{"compound": "stannite AZTS", "system": "+0.8% equibiaxial strain in (100)", "method": "PBEsol", "energy relative to the unstrained cell [meV/atom]": 0.442, "mean in-plane stress, positive in tension [GPa]": 0.422}